EDIP (force field) predicts that wurtzite SiC (started as wurtzite) has a relative energy E_rel (reference: P3m1 structure) of 0.00 meV per atom.
PBE predicts that SiGe [P63/mmc] (remark: doubtful: it includes the strain energy of another functional's geometry) has a relative energy E_rel (reference: P3m1 structure) of 325.2 meV per atom.